Computed values

r2SCAN predicts that Mg2SnHg2S5 (space group R3m) (at 8 GPa) has a mean density of states in a window of roughly ±0.2 eV centred on E_F of 0.140 states/eV per atom.
SCAN gives PdGe3P4 (space group I-42m) a mean density of states in a window of roughly ±0.2 eV centred on E_F of 0.036 states/eV per atom.
r2SCAN gives Nb4Mo3Ni2 (space group P-3m1) (-2.25% [1-100] uniaxial strain) a mean density of states in a window of roughly ±0.2 eV centred on E_F of 1.010 states/eV per atom, an E_strained − E_unstrained of 4.317 meV per atom and a uniaxial stress (+ tensile, − compressive) of -4.043 GPa.
LDA predicts that NbMoIr6 (space group P-6m2) (+2.4% [1-100] uniaxial strain) (remark: doubtful: the average over energy may be far from the value at the Fermi level itself, and can even change the other way) has a mean density of states in a window of roughly ±0.2 eV centred on E_F of 0.501 states/eV per atom.
mBEEF predicts that iron monoboride (space group P-6m2) (under uniaxial strain of +1.5% in the [1-100] direction, other dimensions fixed) has a mean density of states in a window of roughly ±0.2 eV centred on E_F of 0.409 states/eV per atom, an avg. Fermi velocity v_F of 3.873 10⁵ m/s, an E_strained − E_unstrained of 2.613 meV per atom and a uniaxial stress (+ tensile, − compressive) of 7.208 GPa.
LDA predicts that ordered VSe1.5Te0.5 (space group R3m) (lattice parameters set to Mo2Se3Te values) has a mean density of states in a window of roughly ±0.2 eV centred on E_F of 0.463 states/eV per atom, a spin polarization near the Fermi level of -44.08 % and a max. atomic spin moment m_s of 0.957 Bohr magnetons.
LDA predicts that Pt2Mo-type VNi2 (space group Immm) ([010], [100] shear strain component = +4.5%) has a mean density of states in a window of roughly ±0.2 eV centred on E_F of 0.812 states/eV per atom, an avg. Fermi velocity v_F of 3.677 10⁵ m/s, an E_strained − E_unstrained of 10.45 meV per atom and a τ_shear of 7.021 GPa.
r²SCAN+rVV10 predicts that Mo2CrTiN4 (space group P-3m1) has a mean density of states in a window of roughly ±0.2 eV centred on E_F of 0.426 states/eV per atom.
r2SCAN predicts that HfZrNbN2 (space group R3m) has a mean density of states in a window of roughly ±0.2 eV centred on E_F of 0.351 states/eV per atom.
LDA gives Hf6Bi2P (space group P-62m) (on the lattice of Ti6Bi2P) a mean density of states in a window of roughly ±0.2 eV centred on E_F of 0.672 states/eV per atom.
AM05 predicts that Pd3In (space group Fm-3m) (on the lattice of Pd3Al) has a mean density of states in a window of roughly ±0.2 eV centred on E_F of 0.368 states/eV per atom and an avg. Fermi velocity v_F of 7.122 10⁵ m/s.
r2SCAN predicts that MnPt7 (space group Cmmm) ((001) in-plane biaxial strain of +1.5%) has a mean density of states in a window of roughly ±0.2 eV centred on E_F of 1.000 states/eV per atom, a spin polarization near the Fermi level of 12.73 % and a max. atomic spin moment m_s of 3.939 Bohr magnetons.